Calculated properties

r2SCAN+rVV10 run on ordered Mg0.5Zn0.5Se (P-4m2), bismuth atom occupying a selenium lattice site (Bi_Se), alloy with an ordered atomic arrangement (remark: this charge state isn't settled) finished: Bader charge on Bi for defect charge state q = +1 = -0.43 e
r2SCAN+rVV10 run on substrate-free (010) film of beta-Ga2O3 (C2/m) made up of 10 cationic layers, indices referred to a 12.2 × 3.0 × 5.8 Å cell, 2 × (2 N substituting for 3 O) per 69 Å² surface cell on each side (remark: not checked against measurements; it may have no barrier to the lower form; only metastable) finished: magnitude of the in-plane cation–anion polar displacement at the film center = 0.056 angstrom, magnitude of the out-of-plane cation–anion polar displacement at the film center = 0.015 angstrom
LDA on r2SCAN+rVV10 geometries run on unsupported (101) thin film of I41/amd anatase TiO2 with a thickness of 6 metal-atom layers, 2×1 lateral cell (39 Å²), no adsorbates, 1 substitutional Ge at Ti sites, dopants in cation layer 1 from the surface (remark: not checked against measurements) finished: solution energy (taking up rutile GeO2 and giving off rutile TiO2) = 0.451 eV per Ge, doping-induced shift of the dopant-side vacuum level relative to the far-side vacuum level = 0.10 eV
LAK on r2SCAN geometries run on amorphous mixed oxide of indium, gallium and zinc in the atomic proportions 1:4:1, O atom (bonded to 3 Ga; 2.80 Å from the defect) at interstitial H (charge -1; as a hydroxyl; nearest metals Ga at 2.3 Å, Ga at 2.4 Å, Ga at 2.6 Å, Ga at 2.7 Å and Ga at 2.8 Å) (remark: such values missed their lab check; a learned potential made the glass; metals trap two of the electrons, and in HSE06 such forms are almost never as stable as charge +1; includes a lasting rearrangement of the glass) finished: oxygen-17 quadrupolar coupling C_Q = 2.97 MHz
optB88-vdW//rev-vdW-DF2 run on SiH3CH3 adsorbed on Si-terminated TaSi2(10-12) precovered with 9.2 Cl per nm², 1.53 nm² cell (remark: the same calculation in rev-vdW-DF2 missed its lab check on clean surfaces; the surface itself rearranges; the layer has a lower arrangement that the search missed; may include a further rebuilding of the surface; the layer is metastable) finished: E_ads (negative if bound) = -0.36 eV
r2SCAN+rVV10 run on hydroxylated (001) surface of anatase TiO2 with 4.7 terminal OH groups per nm², N atom (bonded to 3 Si, and to Ti of the surface) of intact adsorbed trisilylamine, surface concentration Γ = 0.78 nm⁻² (remark: the real surface's full reconstruction is left out) finished: N-Si bond length (min) = 1.76 angstrom, longest N-Si bond distance = 1.91 angstrom, bond length between adsorbate N and surface Ti = 2.26 angstrom, height z (z = 0 at the top heavy atom of the adsorbate-free surface) = 0.7 angstrom
binary-encounter-Bethe (BEB) theory on G0W0 levels//ωB97X-D3(BJ) run on gaseous HNSi, name: iminosilylene (remark: not checked against measurements) finished: 100 eV total electron ionisation (EI) cross-section = 5.59 Å², 200 eV total electron ionisation (EI) cross-section = 4.26 Å², 500 eV total electron ionisation (EI) cross-section = 2.42 Å², 1000 eV total electron ionisation (EI) cross-section = 1.45 Å²
BEEF-vdW on rescaled rev-vdW-DF2 geometries run on inward O diffusion step at the NiAl(110) surface terminated by Al and Ni, 4 O adatoms per cell (5.7 per nm²), the least tightly bound one going from its lowest-energy adsorbed state to its lowest-energy absorbed state up to 2.15 Å deep, the rest staying on the surface (remark: not checked against measurements; metastable, as a structure with another adatom moved lies lower; the saddle leads to a state with another adatom moved) finished: overall barrier height excluding zero-point energy = 1.88 eV
PBEsol run on (101) surface of α-cristobalite SiO2 with 4.9 Q³ silanols/nm², band of the O-H stretch of hydrogen-bonded OH bonded to Si (one mode per cell) at the reacting site before the step O-Hf(OMe)3* → O-HfH(OMe)2* + H2C=O (earlier: Hf(OMe)4 monomer binds at O-H and loses OMe as MeOH), cell area 1.6 nm² finished: average length of the stretching bonds = 0.996 angstrom
DD-PBE0 on HSE06 geometries run on HfZrO4 (Pc), W on Hf's site next to a vacancy of O, polar orthorhombic phase, Hf and Zr in alternate (001) planes, charge 0, spin 1, on the O site with 2 Hf and 2 Zr at a mean 2.19 Å, about C1 symmetry finished: summed spin population Σρ(Hf) = 0.01 electrons, summed spin population Σρ(O) = 0.38 electrons, summed spin population Σρ(W) = 1.60 electrons, summed spin population Σρ(Zr) = 0.01 electrons
r2SCAN molecular dynamics run on hydroxylated monoclinic HfO2(001), with 7.6 bridging OH per nm², after adding 7.6 HF per nm², one impact of a neutral 50 eV Ar atom, incident along the normal, aimed at a point 0.1 Å from the highest Hf atom, on a line that passes 0.70 Å from F at the top and 1.99 Å from H at the top, slab at 0 K (remark: not checked against measurements; a longer run might end differently; an atom too slow to escape was removed all the same; one trajectory, not a mean) finished: N_broken, slab bonds still broken between remaining atoms after relaxing = 1, number of bonds newly made in the slab between the atoms left, after relaxation = 0.00
r2SCAN+rVV10 on rev-vdW-DF2 geometries run on clean copper (100) surface, ordered monolayer of the thiol C6HF5S (R-SH → RS* + ½ H2, R = pentafluorophenyl), areal density 2.63 nm⁻², 1-molecule supercell (remark: not checked against measurements; without the metal adatoms that real thiolates bind) finished: energy of reaction per attached molecule starting from the unfunctionalised substrate and the gas (negative if downhill) = -2.04 eV
BEEF-vdW on rev-vdW-DF2 geometries run on pristine m-ZrO2(001), ordered monolayer of the carboxylic acid C19H38O2 (R-COOH → RCOO* + H*, R = octadecyl, H* on a surface anion) (remark: this kind of calculation missed its lab check; at one density or more, includes a rearrangement of the surface) finished: optimal packing density in terms of energy per molecule, comparing 2.48 and 3.73 = 2.48 molecules/nm²
transition-state theory on PBEsol with r2SCAN+rVV10's prefactor run on isolated Pt adatom at a close-packed step edge of Ag(100) (remark: the same calculation in r2SCAN+rVV10 missed its lab check on barriers; the adatom is metastable, as it's lower once it enters or rearranges the surface) finished: k_edge per path for hopping along the step foot (T = 25 °C) = 150 s⁻¹, k_edge per path for hopping along the step foot (T = 100 °C) = 17000 s⁻¹, k_edge per path for hopping along the step foot (T = 250 °C) = 3.8e+06 s⁻¹, k_edge per path for hopping along the step foot (T = 400 °C) = 7.6e+07 s⁻¹
PBEsol run on Fe (Im-3m), pure shear stress on the (123) plane in the [-1-11] direction (remark: not checked against measurements; functionals differ widely for this metal) finished: critical engineering shear strain at the stress peak = 18.7 %
HSE06 run on a Ge dangling bond (backed by two Si and one Ge) near the interface of SiO2 on relaxed Si0.75Ge0.25(001), 0.9 Å into the Si0.75Ge0.25 from interface 1, total charge +1, reaction: Ge-H → bare Ge + H in a nearby bond (remark: one path at one site in one model; the products have a lower arrangement; this method missed its lab check) finished: final-state energy vs. neutral passivated site plus a hole at EV of Si0.75Ge0.25 = 2.11 eV